## rhombohedral Mn5CoNi (R3m)
r2SCAN results
mean atomic volume: 10 A^3/atom

## Ru2CoNi2Al3 (R3m)
r2SCAN results
mean atomic volume: 12 A^3/atom